a single Ru adatom on Cu(111) with Pb in a quarter of its top layer | r²SCAN+rVV10 (remark: functionals disagree on its spin; the added element's arrangement is assumed) | distance to the nearest Cu atom (at the easiest hop's saddle): 2.31 Å | height above the clean surface's outermost atom (at the easiest hop's saddle): 0.99 Å | Bader charge (at the easiest hop's saddle): -0.07 e | magnitude of its Hirshfeld spin moment (at the easiest hop's saddle): 1.96 μB